First-principles data

wurtzite ZnO [P63mc], Pb on Zn's site, net spin 1 μB at charge +1 and 0 μB at charge 0; HISS + one-dimensional multiphonon theory with HSE06 coupling (remark: near or past the s-wave limit, so it only shows fast capture; such values missed their lab check badly, and real capture can be far faster); direct multiphonon capture cross-section at 300 K (electron capture at charge +1): 8.2e-14 cm²
HZO (HfZrO4) [Pc], nitrogen at an interstitial site, net spin moment: 0 μB for charge +3, 1 μB for charge +2, metastable defect configuration for charge +2; HSE06 + one-dimensional multiphonon theory (remark: the carrier changes its orbital on the way; one vibration describes it poorly; the host also self-traps holes; such values missed their lab check badly, and real capture can be far faster); direct multiphonon capture cross-section at 300 K (hole capture at charge +2): 7.4e-20 cm²; direct multiphonon capture cross-section at 150 K (hole capture at charge +2): 3.4e-21 cm²; direct multiphonon capture cross-section at 450 K (hole capture at charge +2): 3.6e-19 cm²; direct multiphonon capture coefficient at 300 K (hole capture at charge +2): 5.5e-13 cm³/s; activation energy of the capture cross-section near 300 K (hole capture at charge +2): 0.11 eV
wurtzite gallium nitride, pair made of aluminum at the gallium position and a nitrogen-site vacancy, total magnetic moment 1 μB for q = +2 and 0 μB for q = +1; HSE06 + one-dimensional multiphonon theory (remark: one charge is never the lowest (negative U); the pair isn't bound at some charges; from an extrapolated curve; other routes probably dominate; such values missed their lab check badly, and real capture can be far faster); direct multiphonon capture cross-section at 300 K (electron capture at charge +2): 2.5e-21 cm²; direct multiphonon capture cross-section at 150 K (electron capture at charge +2): 4.3e-23 cm²; direct multiphonon capture cross-section at 450 K (electron capture at charge +2): 8e-20 cm²; direct multiphonon capture coefficient at 300 K (electron capture at charge +2): 6.6e-14 cm³/s; activation energy of the capture cross-section near 300 K (electron capture at charge +2): 0.20 eV
β-gallium oxide, antimony at the gallium position, gallium site having 6 oxygen neighbours, mean distance 2.00 Å, excess of spin-up over spin-down worth 1 μB at charge +1 and 0 μB at charge 0; r2SCAN + one-dimensional multiphonon theory with HSE06 coupling (remark: one charge is never the lowest (negative U); the host also self-traps holes; other routes probably dominate; such values missed their lab check badly, and real capture can be far faster); direct multiphonon capture cross-section at 300 K (hole capture at charge 0): 3.8e-21 cm²
monoclinic IGZO (InGaZnO4) [P2/m], pair made of lithium at the zinc position and nitrogen at the oxygen position, cation-ordered structure, O site coordinated by 2 Ga + 2 Zn, average distance 1.99 Å, total magnetic moment 1 μB for q = +3 and 2 μB for q = +2, metastable configuration for q = +2; DD-r2SCAN + one-dimensional multiphonon theory with HSE06 coupling (remark: one charge is never the lowest (negative U); from an extrapolated curve; near or past the s-wave limit, so it only shows fast capture; such values missed their lab check badly, and real capture can be far faster); direct multiphonon capture cross-section at 300 K (electron capture at charge +3): 8.2e-12 cm²
diamond cubic Si [Fd-3m], C on Si's site next to interstitial Na, net spin 1 μB at charge 0 and 0 μB at charge -1; DD-r2SCAN + one-dimensional multiphonon theory with HSE06 coupling (remark: one charge is never the lowest (negative U); the pair isn't bound at some charges; such values missed their lab check badly, and real capture can be far faster); direct multiphonon capture cross-section at 300 K (electron capture at charge 0): 2.3e-15 cm²
low quartz (silica), pair made of carbon at the silicon position and fluorine at the oxygen position, net spin moment: 0 μB for charge +1, 1 μB for charge 0, metastable defect configuration for charge +1; HISS + one-dimensional multiphonon theory with HSE06 coupling (remark: it has rearranged away from the named sites; such values missed their lab check badly, and real capture can be far faster); direct multiphonon capture cross-section at 300 K (hole capture at charge 0): 3.9e-24 cm²
α-Al2O3 [R-3c], Mg on Al's site next to interstitial H, net spin 1 μB at charge -1 and 0 μB at charge -2, in a metastable form at charge -1; HISS + one-dimensional multiphonon theory with HSE06 coupling (remark: one charge is never the lowest (negative U); the pair isn't bound at some charges; such values missed their lab check badly, and real capture can be far faster); direct multiphonon capture cross-section at 300 K (electron capture at charge -1): 1.3e-16 cm²
β-silicon nitride [P63/m], pair made of aluminum at the silicon position and carbon at the silicon position, net spin moment: 1 μB for charge 0, 0 μB for charge -1, metastable defect configuration for charge 0; HISS + one-dimensional multiphonon theory with HSE06 coupling (remark: from an extrapolated curve; near or past the s-wave limit, so it only shows fast capture; such values missed their lab check badly, and real capture can be far faster); direct multiphonon capture cross-section at 300 K (hole capture at charge -1): 1.2e-13 cm²
rutile TiO2 [P42/mnm], Co on Ti's site, net spin 2 μB at charge +1 and 1 μB at charge 0; HISS + one-dimensional multiphonon theory with HSE06 coupling (remark: one charge is never the lowest (negative U); the same atoms are lower as another defect; a lower electronic state was found; a real capture probably passes through an excited state; depends on the cell's size; the host also self-traps holes; from an extrapolated curve; such values missed their lab check badly, and real capture can be far faster); direct multiphonon capture cross-section at 300 K (hole capture at charge 0): 4.8e-15 cm²
monoclinic hafnium oxide [P21/c], pair made of nitrogen at the oxygen position and tantalum at the hafnium position, oxygen site having 4 hafnium neighbours, mean distance 2.20 Å, excess of spin-up over spin-down worth 1 μB at charge +1 and 0 μB at charge 0, charge +1 relaxed to a metastable form; HSE06 + one-dimensional multiphonon theory (remark: one charge is never the lowest (negative U); the host also self-traps holes; from an extrapolated curve; other routes probably dominate; such values missed their lab check badly, and real capture can be far faster); direct multiphonon capture cross-section at 300 K (hole capture at charge 0): 5.8e-18 cm²; direct multiphonon capture cross-section at 150 K (hole capture at charge 0): 9.1e-18 cm²; direct multiphonon capture cross-section at 450 K (hole capture at charge 0): 4.2e-18 cm²; direct multiphonon capture coefficient at 300 K (hole capture at charge 0): 3.8e-11 cm³/s; activation energy of the capture cross-section near 300 K (hole capture at charge 0): -0.02 eV
4H-silicon carbide, pair made of nitrogen at the carbon position and a silicon-site vacancy, on a hexagonal C lattice site and a quasi-cubic Si lattice site, total spin moment 2 μB in the -1 charge state and 1 μB in the -2 charge state; HISS + one-dimensional multiphonon theory with HSE06 coupling (remark: from an extrapolated curve; such values missed their lab check badly, and real capture can be far faster); direct multiphonon capture cross-section at 300 K (electron capture at charge -1): 2.1e-20 cm²
wurtzite aluminum nitride [P63mc], tantalum at the aluminum position, total magnetic moment 0 μB for q = +2 and 1 μB for q = +1; r2SCAN + one-dimensional multiphonon theory with HSE06 coupling (remark: from an extrapolated curve; other routes probably dominate; such values missed their lab check badly, and real capture can be far faster); direct multiphonon capture cross-section at 300 K (electron capture at charge +2): 1e-19 cm²
rutile tin dioxide [P42/mnm], mercury at the tin position, total magnetic moment 1 μB for q = +1 and 2 μB for q = 0; DD-r2SCAN + one-dimensional multiphonon theory with HSE06 coupling (remark: from an extrapolated curve; other routes probably dominate; such values missed their lab check badly, and real capture can be far faster); direct multiphonon capture cross-section at 300 K (hole capture at charge 0): 3.5e-18 cm²
monoclinic zirconia [P21/c], iridium at the zirconium position, total magnetic moment 3 μB for q = +2 and 2 μB for q = +1; HSE06 + one-dimensional multiphonon theory (remark: the spin is unsure; the carrier changes its orbital on the way; the host also self-traps holes; such values missed their lab check badly, and real capture can be far faster); direct multiphonon capture cross-section at 300 K (hole capture at charge +1): 1.6e-19 cm²; direct multiphonon capture cross-section at 150 K (hole capture at charge +1): 2.2e-20 cm²; direct multiphonon capture cross-section at 450 K (hole capture at charge +1): 4.3e-19 cm²; direct multiphonon capture coefficient at 300 K (hole capture at charge +1): 1e-12 cm³/s; activation energy of the capture cross-section near 300 K (hole capture at charge +1): 0.07 eV
bixbyite yttrium oxide, antimony at the yttrium position, yttrium site having 6 oxygen neighbours, mean distance 2.28 Å, excess of spin-up over spin-down worth 0 μB at charge 0 and 1 μB at charge -1, charge 0 relaxed to a metastable form; r2SCAN + one-dimensional multiphonon theory with HSE06 coupling (remark: one charge is never the lowest (negative U); one vibration describes it poorly; from an extrapolated curve; such values missed their lab check badly, and real capture can be far faster); direct multiphonon capture cross-section at 300 K (electron capture at charge 0): 1.7e-17 cm²